DFT results

| Formula | Theory | Remark | Electronic reaction energy ΔE_r [eV] | Gibbs free energy change at 200 °C for gaseous reactants and products each at 1 bar [eV] | Gibbs free energy change at 300 °C for gaseous reactants and products each at 1 bar [eV] | Gibbs free energy change at 400 °C for gaseous reactants and products each at 1 bar [eV] |
|---|---|---|---|---|---|---|
| reaction Ru(MeCp)2(g) + 24 O3(g) → Ru(s) + 12 CO2(g) + 7 H2(g) + 24 O2(g) | rev-vdW-DF2 | this method missed its lab check, putting depositions too far uphill | -78.78 | -91.27 | -93.72 | -96.13 |
| the reaction MoCp(CO)2(NO)(g) + 3/2 N2H4(g) → Mo(s) + 4 HCN(g) + 3 CO(g) + 7/2 H2(g) | rev-vdW-DF2 | this method missed its lab check, putting depositions too far uphill | 6.48 | -0.24 | -1.39 | -2.55 |